Computed values

trigonal Y₃ZnAl₂ [P3̄m1] / r2SCAN / lattice constant a 5.080 Å / lattice constant c 12.44 Å / density 4.612 g/cm³ / mean distance to the nearest neighbour 3.090 Å / shortest distance between two atoms 3.084 Å
chalcopyrite CdSiAs2 [I-42d], Be substituting for Cd, 1 in 8 / HSE06 / lattice constant a 5.831 Å / lattice constant c 10.97 Å / mean distance from the doped site to its 4 nearest neighbours 2.392 Å / change in volume per atom -2.655 %
Sr4Ga12Al15Si [Imm2] / r2SCAN / lattice constant a 9.052 Å / lattice constant b 9.085 Å / lattice constant c 15.69 Å
monoclinic Ir₅Co [P2/m] / r2SCAN / lattice constant a 3.803 Å / lattice constant b 3.786 Å / lattice constant c 6.009 Å / density 20.64 g/cm³ / mean distance to the nearest neighbour 2.664 Å / mean distance from Co to its 12 nearest neighbours 2.677 Å